rev-vdW-DF2 gives CH3OH* → CH3O* + H* on Ru(0001) precovered with 11.8 O/nm² (1.02 nm² cell) (remark: this method missed its lab check on clean surfaces' barriers) an E_a from the adsorbed reactant of 1.27 eV, a reverse activation energy relative to the separately adsorbed products of 0.87 eV, a transition-state energy referenced to the vapour-phase reactant of 0.55 eV and an E_TS(covered) − E_TS(clean), both relative to the gas phase of 0.57 eV.

optB88-vdW//rev-vdW-DF2 predicts that MoO2F2(ads) → MoOF2(ads) + O(ads) on Mo(110) at a CH3 precoverage of 7.1 nm⁻² (1.12 nm² cell) (remark: the same calculation in rev-vdW-DF2 missed its lab check on clean surfaces' barriers) has an E_a from the adsorbed reactant of 0.77 eV and a transition-state energy referenced to the vapour-phase reactant of -2.23 eV.

RPBE//rev-vdW-DF2 predicts that the reaction CoCp(CO)2* → Co(cyclo[CCHCHCHCH])(CO)2* + H* on Si-terminated CoSi2(111) precovered with 3.4 (Cp) per nm² (1.49 nm² cell) (remark: the barrier may be far too high, as the path may not begin at the reactant's lowest pose; the surface itself rearranges; the layer rearranges into a higher form than its reference, and a lower one may exist; the search may have missed a lower arrangement of the layer; the reactant is unbound in this method, so this means little) has an E_a from the adsorbed reactant of 3.49 eV.

optB88-vdW//rev-vdW-DF2 predicts that the cleavage of AlHCl* into AlH* and Cl* on the Al/Cu-terminated (101) surface of θ-phase CuAl2 (remark: the same calculation in rev-vdW-DF2 missed its lab check) has an E_a from the adsorbed reactant of 0.40 eV.

RPBE//rev-vdW-DF2 gives the reaction cyclo[C(CH)CHCHCHCH]* → cyclo[CCHCHCHCH]* + CH* on Si-terminated HfSi(210) (axes b < c < a) an E_a from the adsorbed reactant of 1.67 eV.

rev-vdW-DF2 predicts that CH3OH(a) → CH3(a) + OH(a) on fluorine-precovered rhodium (111) at 11.9 F nm⁻² (1.01 nm² cell) (remark: this method missed its lab check on clean surfaces' barriers) has an E_a from the adsorbed reactant of 2.97 eV, a reverse activation energy relative to the separately adsorbed products of 1.81 eV, a transition-state energy referenced to the vapour-phase reactant of 1.54 eV and an E_TS(covered) − E_TS(clean), both relative to the gas phase of 0.36 eV.

RPBE//rev-vdW-DF2 predicts that the reaction CH3N(CH)CH2* → CH3N(CH)CH* + H* on Pt(111) has an E_a from the adsorbed reactant of 0.90 eV.

optB88-vdW//rev-vdW-DF2 predicts that SiH3CH3* → CH3* + SiH3* on tetragonal MoSi2(112) (Si-terminated) with 5.6 I/nm² preadsorbed (1.24 nm² cell) (remark: the same calculation in rev-vdW-DF2 missed its lab check on clean surfaces' barriers; the surface itself rearranges; the barrier may be far too high, as the path may not begin at the reactant's lowest pose; the layer rearranges into a higher form than its reference, and a lower one may exist; the search may have missed a lower arrangement of the layer) has an E_a from the adsorbed reactant of 2.38 eV and a reverse activation energy relative to the separately adsorbed products of 1.89 eV.

rev-vdW-DF2 predicts that the reaction AlCpI* → Al(Cp)* + I* on Al-terminated Ni2Al3(10-11) (remark: this method missed its lab check) has an E_a from the adsorbed reactant of 0.11 eV.

r²SCAN+rVV10//rev-vdW-DF2 gives the H-transfer step from adsorbed CHCHO to the Ir(100) surface, CHCHO* → CHCO* + H* (remark: the same calculation in rev-vdW-DF2 missed its lab check; the saddle has no imaginary mode on a rigid slab; the saddle is mainly another motion than the bond's breaking) an E_a from the adsorbed reactant of 0.69 eV.

optB88-vdW//rev-vdW-DF2 gives the reaction Ni(EtCp)2* → Ni(cyclo[C(CHCH3)CHCHCHCH])(EtCp)* + H* on Al/Ni-terminated NiAl(110) precovered with 4.9 C2H5 per nm² (1.64 nm² cell) (remark: the same calculation in rev-vdW-DF2 missed its lab check on clean surfaces' barriers) an E_a from the adsorbed reactant of 0.84 eV, a transition-state energy referenced to the vapour-phase reactant of -0.34 eV and an E_TS(covered) − E_TS(clean), both relative to the gas phase of -0.16 eV.

RPBE//rev-vdW-DF2 predicts that the reaction Si2H6* → 2 SiH3* on Ni/Si-terminated NiSi(111) precovered with 1.9 acac per nm² (1.54 nm² cell, acac: acetylacetonate) (remark: the path may rise further; only an estimate, as no saddle converged; the reactant is unbound in this method, so this means little) has an E_a from the adsorbed reactant of 0.89 eV.

rev-vdW-DF2 predicts that the breakup of surface-bound TaNI3 into surface-bound TaI3 and N fragments on (10-11)-oriented, N-terminated epsilon-phase TaN (remark: this method missed its lab check) has an E_a from the adsorbed reactant of 2.73 eV.

optB88-vdW//rev-vdW-DF2 gives the reaction Cu(hfac)(vtms)* → Cu(CF3C(O)CC(CF3)O)(vtms)* + H* on Al/Cu-terminated η2-CuAl(001) (axes b < c < a) (hfac: hexafluoroacetylacetonate, vtms: vinyltrimethylsilane, SiC5H12) (remark: the same calculation in rev-vdW-DF2 missed its lab check; the barrier may be too low, as DFT didn't follow the whole path; a much lower path may exist; it probably has a faster way to split) an E_a from the adsorbed reactant of 2.00 eV and a transition-state energy referenced to the vapour-phase reactant of -2.07 eV.

RPBE//rev-vdW-DF2 predicts that the reaction Ti(N(CH3)2)3(Cp)* → Ti(N(CH3)2)3* + (Cp)* on Si-terminated C54-TiSi2(111) precovered with 8.8 Si per nm² (1.82 nm² cell) (remark: the search may have missed a lower arrangement of the layer; the reactant is unbound in this method, so this means little) has an E_a from the adsorbed reactant of 1.11 eV.

r²SCAN+rVV10//rev-vdW-DF2 predicts that the reaction Ni(CH2CHCH2)2* → Ni(CH2CHCH2)(CH2CHCH)* + H* on Ni-terminated δ-Ni2Si(100) (axes b < a < c) precovered with 22.9 Ni per nm² (1.05 nm² cell) (remark: the same calculation in rev-vdW-DF2 missed its lab check on clean surfaces' barriers; may include the slab's own magnetism; close to its periodic image, so may depend on the cell's size; an adsorbed state may be short-lived; the program warned about an electronic state) has an E_a from the adsorbed reactant of 0.42 eV.

optB88-vdW//rev-vdW-DF2 gives CH3C(CH3)CH3* dissociation to CH3C(CH2)CH3* + H* on the RuAl(110) surface exposing both Al and Ru (remark: the same calculation in rev-vdW-DF2 missed its lab check) an E_a from the adsorbed reactant of 0.03 eV.

rev-vdW-DF2 predicts that Si2Cl6(ads) → SiCl2SiCl3(ads) + Cl(ads) on Si-terminated NiSi2(111) at an Cl precoverage of 7.8 nm⁻² (1.15 nm² cell) (remark: this method missed its lab check on clean surfaces' barriers; the surface itself rearranges; the layer rearranges into a higher form than its reference, and a lower one may exist; the saddle is mainly another motion than the bond's breaking) has an E_a from the adsorbed reactant of 3.06 eV, a transition-state energy referenced to the vapour-phase reactant of 2.72 eV and an E_TS(covered) − E_TS(clean), both relative to the gas phase of 2.58 eV.

rev-vdW-DF2 gives the reaction SiH3N(CH3)2* → SiH2N(CH3)2* + H* on Si-terminated IrSi(011) (axes b < a < c) precovered with 2.5 CH2CHCH2 per nm² (1.57 nm² cell) (remark: this method missed its lab check on clean surfaces' barriers; the layer rearranges into a higher form than its reference, and a lower one may exist; it may split as it lands) an E_a from the adsorbed reactant of 0.12 eV.

RPBE//rev-vdW-DF2 gives the splitting of surface-bound SiH3N(CH3)2 into adsorbed SiH2N(CH3)2 and one hydrogen adatom on the silicon-terminated (110) face of Mo3Si precovered with 16.3 oxygen atoms per square nanometer (1.35 nm² cell) (remark: the surface itself rearranges; the layer rearranges into a lower form than its reference; it may split as it lands; counts from the reactant's rearranged layer; the top may be too high, as its layer is in a higher form than the reactant's; the search may have missed a lower arrangement of the layer; may include a further rebuilding of the surface) an E_a from the adsorbed reactant of 1.44 eV.

optB88-vdW//rev-vdW-DF2 gives the reaction Al(CH3CH(CH2)CH3)I* → Al(CH3CH(CH2)CH3)* + I* on Al-terminated D023-ZrAl3(110) (remark: the same calculation in rev-vdW-DF2 missed its lab check) an E_a from the adsorbed reactant of 0.03 eV.